{"formula": "Ta", "sg": "Im-3m, cubic", "case": "randomly distributed Mo_Ta substitutional defects, concentration of 6.0 per 100 host sites", "xc": "DFT (PBEsol)", "shortest Mo–Mo distance [angstrom]": 2.78, "closest Mo···Ta contact [angstrom]": 2.74, "shortest Ta–Ta distance [angstrom]": 2.77}